| crystal | symmetry | case | theory | remark | result |
|---|---|---|---|---|---|
| K<sub>2</sub>Li<sub>2</sub>Cd<sub>2</sub>Se<sub>3</sub>S | C2 | - | PET-MAD-S 1.6 (machine-learned potential) | - | Voigt–Reuss–Hill shear modulus 7.45 GPa; VRH-averaged elastic modulus E 20.23 GPa; Hill-averaged Poisson ratio 0.357; speed of sound (longitudinal, polycrystalline) 2.953 km/s; isotropic aggregate V<sub>S</sub> 1.393 km/s; Debye temperature from elastic constants 158.9 K |
| NiSnO3 | R-3 | -0.75% uniaxial strain along [11-20] | rigid-ion Morse (force field) | - | energy relative to the unstrained structure 0.442 meV/atom; uniaxial normal stress (compression negative) -1.683 GPa |
| CuAu-type CuInS<sub>2</sub> | - | - | DFT (PBEsol) | - | Voigt–Reuss–Hill shear modulus 26.50 GPa; VRH-averaged elastic modulus E 71.29 GPa; elastic modulus C<sub>11</sub> 124.4 GPa; elastic modulus C<sub>12</sub> 41.57 GPa; elastic modulus C<sub>13</sub> 65.08 GPa; elastic modulus C<sub>33</sub> 97.31 GPa |
| Nb<sub>2</sub>MoRu<sub>9</sub> | P-3m1 | - | PET-MAD-S 1.6 (machine-learned potential) | - | formation energy per atom -0.1 eV/atom |
| YSeF | P4/nmm | - | DFT (PBEsol) | - | Debye temperature from elastic constants 387.8 K |
| MgBeHg<sub>2</sub>S<sub>4</sub> | I-42m | - | r²SCANh | - | atomic volume 22 Å3/atom |
| In<sub>2</sub>Ga<sub>2</sub>SSe<sub>3</sub> | Pm | - | HSE06+D3(BJ) | - | atomic volume 25 Å3/atom |
| MgZnGeS<sub>4</sub> | I-4 | [110] axis strained uniaxially by -1.2% | r2SCAN meta-GGA | - | atomic volume 22 Å3/atom |
| HfSiGe<sub>2</sub>O<sub>8</sub> | Cmmm | - | DFT (PBEsol) | - | isotropic aggregate V<sub>S</sub> 4.401 km/s; Debye temperature from elastic constants 681.2 K |
| HfTi<sub>4</sub>S<sub>10</sub> | C2/m | (001) biaxial strain, ε = -0.8% | rVV10 | - | wavenumber of the lowest-lying optical phonon at the Brillouin zone centre (negative if imaginary) -68.81 cm⁻¹ |
| Ruddlesden–Popper Sr<sub>4</sub>Ti<sub>3</sub>O<sub>10</sub> | - | (001) biaxial strain, ε = -1% | rigid-ion Morse (force field) | - | energy relative to the unstrained structure 1.846 meV/atom; average in-plane stress (tensile positive) -2.347 GPa |
| AgNTi2Zr | P4/mmm, no. 123 | - | HSE06 hybrid DFT | - | incompressibility 174 GPa |
| Ti<sub>2</sub>PtPdGa<sub>2</sub> | P-6m2 | at a pressure of 8 GPa | DFT (PBEsol) | - | a-axis lattice constant 4.325 Å; length of lattice vector c 5.264 Å; mass density 10.45 g/cm^3; average nearest-neighbor distance 2.540 Å; d<sub>min</sub>(Ti–first shell) 2.625 Å; maximum distance from Ti to its first-shell neighbors 2.824 Å |
| CrBiO<sub>4</sub> | C2/c | - | r2SCAN meta-GGA | - | atomic volume 13 Å3/atom |
| MnTiF6 | Fm-3m | +1% uniaxial strain along [111] | MACE-MPA-0 (machine-learned potential) | without LO-TO splitting | highest optical phonon frequency at Γ 627 cm⁻¹ |
| Ti<sub>4</sub>WRu | P4/mmm | - | TPSS | - | atomic volume 16 Å3/atom |